First-principles data

Q: What does DFT-r2SCAN give for Bi4B6O15 (space group C2/c)?
A: The D_calc is 7.35 g cm⁻³, the energy relative to the most stable decomposition products is 1 meV/atom and the cohesion energy is 5.67 eV atom⁻¹.